Calculated properties

crystal; case; method; remark; net Al gain per ALD cycle at a substrate temperature of 100 °C [atoms/nm²]; net Cu gain per ALD cycle at a substrate temperature of 100 °C [atoms/nm²]
thermal ALD of CuAl2 on Al/Cu-terminated θ-CuAl2(101) from [CuI]3, then Al(CH3)3, then H2; doses: 10 Pa for 2 s then 100 Pa for 10 s then 100 Pa for 10 s, with 5 s purges; a mean-field microkinetic model on rev-vdW-DF2 (worse than guessing on published processes); "this model missed its lab check; growth may be false or begin too cold, as the functionals may put it too far downhill; growth from the precursor alone may be false; saturation is unsure, as dense layers rebuild the surface; by-products leave only because the model's crowding weakens their binding; unlimited, CVD-like growth from an endless supply of gas, off the film's composition, with solid CuI favoured; growth may be false, as a reactant would probably just condense"; 0.00; 19